Compound  Symmetry  System  Method  Remark  Mean outward shift of the defect site's first shell of neighbours [Å]  Largest shift of a host atom [Å]
Ti<sub>2</sub>HfCN<sub>2</sub>  P3m1, no. 156  V<sub>N</sub><sup>0</sup> defect (next to 3 Hf and 3 Ti), 24-atom supercell at +2.4% (0001) epitaxial strain  PBEsol  -  0.071  0.105
WMoS<sub>2</sub>Te<sub>2</sub>  P3m1, no. 156  V<sub>W</sub><sup>0</sup> defect, supercell size: 24 atoms  PBE+D3(BJ)  -  -0.030  0.304
ordered Hf<sub>0.25</sub>Zr<sub>0.75</sub>N  Imm2, no. 44  V<sub>Hf</sub><sup>0</sup> defect, supercell size: 32 atoms  r2SCAN  -  0.120  0.124
IrWO5  Amm2  neutral W vacancy, 28-atom cell  PBE  -  0.176  0.616
W<sub>3</sub>MoSSe<sub>7</sub>  P3m1, no. 156  V<sub>Se</sub><sup>0</sup> defect (site 5 of 7), supercell size: 36 atoms  PBE+D3(BJ)  -  -0.023  0.046
ordered In<sub>0.2</sub>Al<sub>0.8</sub>N  R3m, no. 160  V<sub>N</sub><sup>0</sup> defect (site 1 of 5), supercell size: 40 atoms  PBEsol  -  -0.073  0.154
B2 NiMn  Pm-3m, no. 221  Ni<sub>Mn</sub><sup>0</sup> defect, supercell size: 32 atoms  PBE  -  0.023  0.056
cubic Laves phase CaIr<sub>2</sub>  -  Ir<sub>Ca</sub><sup>0</sup> defect, supercell size: 24 atoms  PBEsol  -  -0.086  0.200
Ga<sub>2</sub>AlPAs<sub>2</sub>  I-4m2, no. 119  V<sub>Ga</sub><sup>0</sup> defect, (001) biaxial strain ε = +2% (indexed on the ordered crystal's axes), 30 atoms per cell  PBE  -  -0.092  0.163
defect chalcopyrite HgGa<sub>2</sub>Se<sub>4</sub>  I-4, no. 82  V<sub>Ga</sub><sup>0</sup> defect (site 2 of 2), supercell size: 35 atoms  PBEsol  -  -0.589  0.823
WCu  P4/mmm, no. 123  V<sub>W</sub><sup>0</sup> defect, 32-atom supercell at -3% (001) epitaxial strain  PBEsol  -  -0.041  0.119
ordered Sn<sub>0.25</sub>Si<sub>0.25</sub>Ge<sub>0.5</sub>  P1, no. 1  V<sub>Sn</sub><sup>0</sup> defect (site 2 of 3), supercell size: 24 atoms  PBE  doubtful: the cell, or its vacuum, may be too small for this result  0.022  0.713